r2SCAN+SOC predicts that TiNb2Ru3 (1 1 0) [#123] (10.7 Å film) (remark: doubtful: it includes the strain energy of another functional's geometry) has a surface energy of 2.37 J/m².